| Formula | Space group | Case | Functional | Result |
|---|---|---|---|---|
| SnV₂S₆ | - | isolated sheet | WC | DOS within ~0.2 eV of EF 0.726 states/eV per atom; spin polarisation of the electronic states near the Fermi level 76.51 %; maximum spin magnetic moment on a single atom 0.955 μ_B |
| CoNiGeSi | No. 26 | -2.25% isotropic strain within the (100) plane | DFT-LDA | DOS within ~0.2 eV of EF 0.302 states/eV per atom |